| Crystal | Space group | Case | Method | Remark | Result |
|---|---|---|---|---|---|
| Y$_{3}$SnTe$_{2}$ | C2/m | - | LDA | - | density of states within about 0.4 eV of the Fermi level 0.353 states/eV per atom |
| MgYAu2Zn2 | P-3m1 | - | r²SCAN | - | density of states within about 0.4 eV of the Fermi level 0.434 states/eV per atom |
| YCuAl | P-62m | neutral V$_\text{Cu}$ defect (next to 3 Al and 6 Y), 27-atom cell | MGGAC | - | density of states within about 0.4 eV of the Fermi level 0.527 states/eV per atom |
| Pt2Ag | P3 | neutral Ag vacancy (next to 3 Ag and 9 Pt), 36-atom cell | GGA-PBEsol | - | density of states within about 0.4 eV of the Fermi level 0.899 states/eV per atom |
| ZrIn$_{2}$Al | I4/mmm | - | r2SCAN+SOC | - | density of states within about 0.4 eV of the Fermi level 0.325 states/eV per atom |
| Pd$_{5}$S$_{2}$ | P-1 | Cu$_\text{Pd}$ defect (10-fold site), 1 in 20 | GGA-PBEsol | doubtful: the average over energy may be far from the value at the Fermi level itself, and can even change the other way | density of states within about 0.4 eV of the Fermi level 0.583 states/eV per atom |
| Ag2ZnSi2 | C2/m | - | LDA | - | density of states within about 0.4 eV of the Fermi level 0.330 states/eV per atom |
| Ti$_{2}$AlC MAX phase | - | - | HISS | - | density of states within about 0.4 eV of the Fermi level 0.256 states/eV per atom |
| cubic perovskite SrFeO$_{3}$ | - | Zn$_\text{Fe}$ defect, 1 in 8 | r²SCAN | - | density of states within about 0.4 eV of the Fermi level 0.123 states/eV per atom; net spin moment of the cell 26.02 μB; largest spin moment on one atom 3.258 μB |
| TaW$_{3}$S$_{4}$Se$_{4}$ | Pmm2 | neutral Se$_\text{S}$ defect (next to 1 Ta and 2 W), 24-atom cell | revTPSS | - | density of states within about 0.4 eV of the Fermi level 0.274 states/eV per atom |
| Ta$_{3}$W$_{4}$Cr | P4/mmm | - | r²SCAN | - | density of states within about 0.4 eV of the Fermi level 0.554 states/eV per atom |
| TaSe$_{2}$ | P-6m2 | Sn$_\text{Se}$ defect (site 1 of 4), 1 in 32 | r²SCAN | doubtful: the cells may differ in a second way, such as a distortion that only some of them made, so their differences needn't come from the stated change | density of states within about 0.4 eV of the Fermi level 0.468 states/eV per atom |
| NbSi2 | P3112 | - | r2SCAN+rVV10 | - | density of states within about 0.4 eV of the Fermi level 0.301 states/eV per atom |
| Nb$_{8}$RuAl$_{3}$C$_{4}$ | Imm2 | Ta$_\text{Nb}$ defect (site 3 of 4), 12.5% Ta | HSE | - | density of states within about 0.4 eV of the Fermi level 0.296 states/eV per atom |
| NbV$_{2}$Ga$_{2}$ | P4/mbm | - | LDA | - | density of states within about 0.4 eV of the Fermi level 0.608 states/eV per atom |
| ScPd$_{9}$Ag$_{2}$ | P4/mmm | neutral V$_\text{Ag}$ defect, 24-atom cell | r2SCAN+SOC | - | density of states within about 0.4 eV of the Fermi level 0.840 states/eV per atom |
| rock-salt ScS | Fm-3m | Li substituting for Sc, 25% Li | TM | - | density of states within about 0.4 eV of the Fermi level 0.279 states/eV per atom |
| Pd$_{5}$Al$_{3}$ | Pbam | Ga$_\text{Al}$ defect (8-fold site), 1 in 12 | r²SCAN | - | density of states within about 0.4 eV of the Fermi level 0.320 states/eV per atom |
| NiSn$_{2}$ | Fm-3m | neutral Sn$_\text{i}$ defect, 24-atom cell | GGA-PBEsol | doubtful | density of states within about 0.4 eV of the Fermi level 0.496 states/eV per atom |
| Nb$_{3}$Si$_{2}$ | P4/mbm | Mn$_\text{Nb}$ defect (6-fold site), 1 in 18 | r²SCAN | - | density of states within about 0.4 eV of the Fermi level 0.500 states/eV per atom; spin polarisation near the Fermi level -0.45 %; net spin moment of the cell 4.237 μB; largest spin moment on one atom 3.515 μB |
| Nb$_{3}$Te$_{4}$ | P6$_{3}$/m | S$_\text{Te}$ defect (6-fold site), 1 in 16 | AM05 | - | density of states within about 0.4 eV of the Fermi level 0.447 states/eV per atom |
| CaTi$_{4}$O$_{8}$ | R-3m | neutral V$_\text{O}$ defect (site 1 of 2), 26-atom cell | r²SCAN | - | density of states within about 0.4 eV of the Fermi level 0.582 states/eV per atom |
| Hf3TaAl2C2 | P3m1 | - | HSE | - | density of states within about 0.4 eV of the Fermi level 0.257 states/eV per atom |
| FePd2Se2 | Ibam | - | GGA-PBEsol | - | density of states within about 0.4 eV of the Fermi level 0.548 states/eV per atom; spin polarisation near the Fermi level -3.05 % |
| MnFe$_{2}$Si | Fm-3m | In$_\text{Si}$ defect, 1 in 8 | r2SCAN+rVV10 | doubtful: the run may have ended in a false, metastable or unconverged electronic or spin state | density of states within about 0.4 eV of the Fermi level 0.940 states/eV per atom; spin polarisation near the Fermi level -26.64 %; net spin moment of the cell 48.37 μB; largest spin moment on one atom 2.618 μB |
| Ta$_{2}$AgF$_{12}$ | P-1 | - | SG4 | - | density of states within about 0.4 eV of the Fermi level 0.223 states/eV per atom |
| Nb$_{2}$PtPd$_{9}$ | P4/mmm | In$_\text{Pd}$ defect (site 3 of 4), 1 in 18 | HSE | - | density of states within about 0.4 eV of the Fermi level 0.534 states/eV per atom |
| TiSi$_{2}$ | P3$_{2}$12 | Zn$_\text{Si}$ defect, 1 in 18 | GGA-PBEsol | - | density of states within about 0.4 eV of the Fermi level 0.502 states/eV per atom |
| L12 NbRu$_{3}$ | - | Gd$_\text{Nb}$ defect, 1 in 8 | r²SCAN | - | density of states within about 0.4 eV of the Fermi level 1.099 states/eV per atom; spin polarisation near the Fermi level 0.81 %; net spin moment of the cell 6.891 μB; largest spin moment on one atom 7.045 μB |
| Cu3Au-type PtCu$_{3}$ | - | - | LDA | - | density of states within about 0.4 eV of the Fermi level 0.513 states/eV per atom |
| MgGa$_{5}$ | R32 | - | LDA | doubtful | density of states within about 0.4 eV of the Fermi level 0.345 states/eV per atom |
| ScTa$_{11}$Nb$_{20}$C$_{16}$ | P3m1 | - | GGA-PBEsol | - | density of states within about 0.4 eV of the Fermi level 0.475 states/eV per atom |